rev-vdW-DF2 run on hydrogen-terminated silicon (110) surface with a single hydrogen atom on every outermost silicon atom, ordered monolayer of the alkyne C10H18 (Si-H* + R-C≡CH → Si-CH=CHR*, R = octyl), 4.79 molecules per nm², 2 per cell (remark: this kind of calculation missed its lab check) finished: height of the monolayer's topmost atom above that of the uncoated surface, excluding hydrogen atoms = 11.8 Å
rev-vdW-DF2 run on Cu(110) (clean surface), ordered monolayer of the phosphonic acid C4H11O3P (R-PO(OH)2 → RPO3H* + ½ H2, R = butyl), 4.46 molecules per nm², 2 per cell (remark: this kind of calculation missed its lab check) finished: height of the monolayer's topmost atom above that of the uncoated surface, excluding hydrogen atoms = 6.8 Å
rev-vdW-DF2 run on pristine NiAl(110), ordered monolayer of the phosphonic acid C8H19O3P (R-PO(OH)2 → RPO3* + H2, R = octyl), 4.33 molecules per nm², 1 per cell (remark: this kind of calculation missed its lab check) finished: height of the monolayer's topmost atom above that of the uncoated surface, excluding hydrogen atoms = 10.4 Å
rev-vdW-DF2 run on pristine RuAl(110), ordered monolayer of the carboxylic acid C5H10O2 (R-COOH → RCOO* + ½ H2, R = butyl), 3.99 molecules per nm², 1 per cell (remark: this kind of calculation missed its lab check; r2SCAN+rVV10's magnetism here may be an artefact) finished: height of the monolayer's topmost atom above that of the uncoated surface, excluding hydrogen atoms = 6.6 Å
rev-vdW-DF2 run on Ag(111) (clean surface), ordered monolayer of the phosphonic acid C8H19O3P (R-PO(OH)2 → RPO3* + H2, R = octyl), 4.63 molecules per nm², 1 per cell (remark: this kind of calculation missed its lab check) finished: height of the monolayer's topmost atom above that of the uncoated surface, excluding hydrogen atoms = 10.8 Å
rev-vdW-DF2 run on pristine TiC(100), ordered monolayer of the phosphonic acid C6H7O3P (R-PO(OH)2 → RPO3H* + ½ H2, R = phenyl), 3.06 molecules per nm², 2 per cell (remark: this kind of calculation missed its lab check) finished: height of the monolayer's topmost atom above that of the uncoated surface, excluding hydrogen atoms = 6.6 Å
rev-vdW-DF2 run on bare Al(111), ordered monolayer of the phosphonic acid C12H11O3P (R-PO(OH)2 → RPO3H* + ½ H2, R = biphenyl-4-yl), 4.84 molecules per nm², 2 per cell (remark: this kind of calculation missed its lab check) finished: height of the monolayer's topmost atom above that of the uncoated surface, excluding hydrogen atoms = 11.6 Å
rev-vdW-DF2 run on Au(111) (clean surface), ordered monolayer of the phosphonic acid C12H24F3O3P (R-PO(OH)2 → RPO3H* + ½ H2, R = 12,12,12-trifluorododecyl), 3.92 molecules per nm², 2 per cell (remark: this kind of calculation missed its lab check; without the herringbone reconstruction) finished: height of the monolayer's topmost atom above that of the uncoated surface, excluding hydrogen atoms = 15.3 Å
rev-vdW-DF2 run on bare Ru(0001), ordered monolayer of the phosphonic acid C18H39O3P (R-PO(OH)2 → RPO3* + H2, R = octadecyl), 4.54 molecules per nm², 2 per cell (remark: this kind of calculation missed its lab check) finished: height of the monolayer's topmost atom above that of the uncoated surface, excluding hydrogen atoms = 20.5 Å
rev-vdW-DF2 run on bare Rh(111), ordered monolayer of the alkyne C14H26 (R-C≡CH → RCC* + ½ H2, R = dodecyl), 5.36 molecules per nm², 1 per cell (remark: this kind of calculation missed its lab check) finished: height of the monolayer's topmost atom above that of the uncoated surface, excluding hydrogen atoms = 17.2 Å
rev-vdW-DF2 run on wurtzite ZnO, clean (10-10) surface, ordered monolayer of the thiol C12H23F3S (R-SH → RS* + H*, R = 12,12,12-trifluorododecyl, H* on a surface anion), 2.98 molecules per nm², 1 per cell (remark: this kind of calculation missed its lab check) finished: height of the monolayer's topmost atom above that of the uncoated surface, excluding hydrogen atoms = 11.2 Å
rev-vdW-DF2 run on Ni(111) (clean surface), ordered monolayer of the carboxylic acid C3H6O2 (R-COOH → RCOO* + ½ H2, R = ethyl), 3.85 molecules per nm², 1 per cell (remark: this kind of calculation missed its lab check) finished: height of the monolayer's topmost atom above that of the uncoated surface, excluding hydrogen atoms = 4.3 Å
rev-vdW-DF2 run on bare Ir(111), ordered monolayer of the alkyne C8H6 (R-C≡CH → RCC* + ½ H2, R = phenyl), 4.49 molecules per nm², 2 per cell (remark: this kind of calculation missed its lab check) finished: height of the monolayer's topmost atom above that of the uncoated surface, excluding hydrogen atoms = 6.0 Å
rev-vdW-DF2 run on bare rutile GeO2(110), ordered monolayer of the amine C18H39N (R-NH2 → RNH2*, R = octadecyl), 2.8 molecules per nm², 1 per cell (remark: this kind of calculation missed its lab check; sensitive to the slab's thickness) finished: height of the monolayer's topmost atom above that of the uncoated surface, excluding hydrogen atoms = 11.9 Å
rev-vdW-DF2 run on bare β-Ga2O3(010), ordered monolayer of the sulfonic acid C6H6O3S (R-SO3H → RSO3* + H*, R = phenyl, H* on a surface anion), 1.46 molecules per nm², 1 per cell (remark: this kind of calculation missed its lab check) finished: height of the monolayer's topmost atom above that of the uncoated surface, excluding hydrogen atoms = 4.1 Å
rev-vdW-DF2 run on clean monoclinic HfO2(001), ordered monolayer of the thiol C11H25NS (R-SH → RS* + H*, R = 11-aminoundecyl, H* on a surface anion), 2.53 molecules per nm², 2 per cell (remark: this kind of calculation missed its lab check) finished: height of the monolayer's topmost atom above that of the uncoated surface, excluding hydrogen atoms = 8.9 Å
rev-vdW-DF2 run on bare tetragonal SrTiO3(001), TiO2-ended, ordered monolayer of C6H6O (R-OH → RO* + H*, R = phenyl, H* on a surface anion), 2.2 molecules per nm², 2 per cell (remark: this kind of calculation missed its lab check) finished: height of the monolayer's topmost atom above that of the uncoated surface, excluding hydrogen atoms = 3.7 Å
rev-vdW-DF2 run on clean β-Mo2N (001) surface, ordered monolayer of the thiol C18H38S (R-SH → RS* + ½ H2, R = octadecyl), 3.69 molecules per nm², 2 per cell (remark: this kind of calculation missed its lab check; r2SCAN+rVV10's magnetism here may be an artefact) finished: height of the monolayer's topmost atom above that of the uncoated surface, excluding hydrogen atoms = 16.4 Å
rev-vdW-DF2 run on Re(0001) (clean surface), ordered monolayer of the amine C10H6F17N (R-NH2 → RNH2*, R = 1H,1H,2H,2H-perfluorodecyl), 3.81 molecules per nm², 1 per cell (remark: this kind of calculation missed its lab check) finished: height of the monolayer's topmost atom above that of the uncoated surface, excluding hydrogen atoms = 15.2 Å
rev-vdW-DF2 run on Ti(0001) (clean surface), ordered monolayer of the carboxylic acid C7H6O2 (R-COOH → RCOO* + ½ H2, R = phenyl), 3.37 molecules per nm², 1 per cell (remark: this kind of calculation missed its lab check; r2SCAN+rVV10's magnetism here may be an artefact; a carboxylate has bent over, and binds through its carbon too; without spin, though the layer may be magnetic) finished: height of the monolayer's topmost atom above that of the uncoated surface, excluding hydrogen atoms = 5.6 Å
rev-vdW-DF2 run on Pt(111) (clean surface), ordered monolayer of the carboxylic acid C12H25NO2 (R-COOH → RCOO* + ½ H2, R = 11-aminoundecyl), 4.28 molecules per nm², 2 per cell (remark: this kind of calculation missed its lab check) finished: height of the monolayer's topmost atom above that of the uncoated surface, excluding hydrogen atoms = 13.7 Å
rev-vdW-DF2 run on clean α-Al2O3(1-102) surface, ordered monolayer of the carboxylic acid C5H10O2 (R-COOH → RCOO* + H*, R = butyl, H* on a surface anion), 2.74 molecules per nm², 2 per cell (remark: this kind of calculation missed its lab check) finished: height of the monolayer's topmost atom above that of the uncoated surface, excluding hydrogen atoms = 4.5 Å
rev-vdW-DF2 run on bare θ-TaN(0001), ending in Ta, ordered monolayer of the phosphonic acid C18H39O3P (R-PO(OH)2 → RPO3H* + ½ H2, R = octadecyl), 3.36 molecules per nm², 1 per cell (remark: this kind of calculation missed its lab check; a packing that reacted further is lower, so the layer may not last) finished: height of the monolayer's topmost atom above that of the uncoated surface, excluding hydrogen atoms = 17.1 Å
rev-vdW-DF2 run on pristine (0001) surface of hexagonal La2O3, ordered monolayer of the sulfonic acid C18H38O3S (R-SO3H → RSO3* + H*, R = octadecyl, H* on a surface anion), 3.74 molecules per nm², 2 per cell (remark: this kind of calculation missed its lab check; includes a rearrangement of the surface) finished: height of the monolayer's topmost atom above that of the uncoated surface, excluding hydrogen atoms = 18.2 Å